Simulation summary

We ran PBE+D3(BJ) on In3GaP4 (P-43m) (-3.6% [110] uniaxial strain, lateral dimensions fixed) and found that its strain energy per atom is 12.58 meV atom⁻¹ and its uniaxial stress (tension positive) is -4.785 GPa.

We ran GFN1-xTB (tight binding) on SnSi4C5 (P3m1) ([0001] axis strained uniaxially by +1%) and found that its strain energy per atom is 1.436 meV atom⁻¹ and its uniaxial stress (tension positive) is 3.917 GPa.